NH₂ adsorbed on the bare (111) facet of Cu, molecularly adsorbed at 1.14 per nm² by r2SCAN+rVV10 → shortest N_ads–Cu_surf bond distance 1.96 angstrom, largest adsorption-induced change in N-H bond length -0.011 angstrom